DFT results

A neutral vacant niobium site (site 2 of 2) in Ta2Nb3N5 (space group P-6m2, no. 187) (40 atoms per supercell, pure elements as reference) was studied in r2SCAN+D3(BJ)-ATM, where its E_form equals 4.1 eV.
The neutral hydrogen interstitial in D022 titanium trialuminide (Al-rich environment, 36 atoms per supercell) was studied in r2SCAN meta-GGA, where its E_form equals 0.2 eV.
Within PW91, a neutral tungsten-on-selenium antisite defect (next to 3 W) in WMoSe4 (space group P-6m2, no. 187) (24 atoms per supercell, pure elements as reference) (remark: doubtful: it includes the strain energy of another functional's geometry) is found to have an E_form of 5.6 eV.
Within TPSS, a neutral vacant germanium site in GeSi3O8 (space group P2/m, no. 10) (48 atoms per supercell, pure elements as reference) (remark: doubtful: it includes the strain energy of another functional's geometry) is found to have an E_form of 11.0 eV.
Within DFT (PBE), a neutral vacant carbon site in TiHfCN (space group R3m, no. 160) (64 atoms per supercell, pure elements as reference) (remark: doubtful) is found to have an E_form of 1.6 eV.
A neutral vacant gallium site (next to 3 C and 1 O) in Ga2CO (space group P3m1, no. 156) (36 atoms per supercell, pure elements as reference) was studied in DFT (PBE) (remark: doubtful: it includes the strain energy of another functional's geometry), where its E_form equals 4.5 eV.
A neutral vacant oxygen site (next to 3 Mg and 1 Zn) in MgCdZn2O4 (space group P3m1, no. 156) (32 atoms per supercell, pure elements as reference) was studied in DFT (PBEsol), where its E_form equals 5.2 eV.
A neutral sulfur-on-selenium antisite defect (site 1 of 3) in Pb6SSe3Te2 (space group P3m1, no. 156) (48 atoms per supercell, pure elements as reference) was studied in DFT-LDA, where its E_form equals -0.1 eV.
Within MACE-MPA-0 (machine-learned potential), a neutral vacant silicon site (next to 3 Ge and 1 Si) in GeSi3 (space group R-3m, no. 166) (Ge-rich environment, 32 atoms per supercell) is found to have an E_form of 2.2 eV.
Within LAK, a neutral Sc-on-Al antisite in ScAl2N3 (space group Immm) (30-atom cell, from the pure elements) (remark: doubtful: it includes the strain energy of another functional's geometry) is found to have an E_form of -0.9 eV.
Within PBE+D3(BJ), a neutral vacant sulfur site in a sheet of GeSSe (36 atoms per supercell, pure elements as reference) (remark: doubtful: it includes the strain energy of another functional's geometry) is found to have an E_form of 0.8 eV.
A neutral vacant carbon site in LaLuCO (space group R3m, no. 160) (28 atoms per supercell, pure elements as reference) was studied in PET-OMat-S (machine-learned potential), where its E_form equals 0.4 eV.
Within PET-OMat-S+D3(BJ) (machine-learned potential), a neutral vacant silver site (site 2 of 2) in Ag2InGaS4 (space group I-4, no. 82) (32 atoms per supercell, pure elements as reference) is found to have an E_form of 0.7 eV.
A neutral vacant chlorine site (6-fold site) in Suzuki-type Li6MgCl8 (30 atoms per supercell, pure elements as reference) was studied in DFT (PBEsol), where its E_form equals 4.6 eV.
Within DFT (PBEsol), a neutral vacant lithium site in LiCaP (space group P31m, no. 157) (27 atoms per supercell, pure elements as reference) is found to have an E_form of 2.2 eV.
A neutral vacant mercury site in ZnHgSTe (space group P3m1, no. 156) (36 atoms per supercell, pure elements as reference) was studied in r2SCAN meta-GGA (remark: doubtful), where its E_form equals 2.0 eV.
Within r2SCAN meta-GGA, a neutral vacant silicon site (site 2 of 5) in Si5GeN8 (space group Pm, no. 6) (28 atoms per supercell, pure elements as reference) is found to have an E_form of 12.0 eV.
A neutral vacant antimony site (next to 2 Se and 4 Te) in Sb4Se3Te3 (space group P-1, no. 2) (30 atoms per supercell, pure elements as reference) was studied in PET-MAD-S 1.6+D3(BJ) (machine-learned potential), where its E_form equals 1.3 eV.
A neutral O vacancy (site 2 of 2) in GaAlO3 (space group R32) (40-atom cell, from the pure elements) was studied in r2SCAN meta-GGA, where its E_form equals 5.4 eV.
A neutral tellurium-on-selenium antisite defect (site 1 of 4) in WMoSe2Te2 (space group P3m1, no. 156) (48 atoms per supercell, pure elements as reference) was studied in MACE-MPA-0 (machine-learned potential) (remark: doubtful: it includes the strain energy of another functional's geometry), where its E_form equals 0.7 eV.
A neutral vacant oxygen site (site 4 of 6) in α-Bi2SeO5 (32 atoms per supercell, pure elements as reference) was studied in MACE-MPA-0+D3(BJ) (machine-learned potential), where its E_form equals 2.6 eV.
A neutral vacant sulfur site (site 1 of 4) in NbSSe (space group P3m1, no. 156) (36 atoms per supercell, pure elements as reference) was studied in r2SCAN meta-GGA (remark: doubtful: it includes the strain energy of another functional's geometry), where its E_form equals 2.6 eV.
Within PET-OMat-S (machine-learned potential), a neutral Sb vacancy (next to 1 Ga and 3 In) in In2GaSb3 (space group P3m1) (24-atom cell, from the pure elements) is found to have an E_form of 2.0 eV.
Within DFT (PBE), a neutral Li interstitial in YAl2N3 (space group Cmc21) (36-atom cell, from the pure elements) (remark: doubtful: it includes the strain energy of another functional's geometry) is found to have an E_form of 2.2 eV.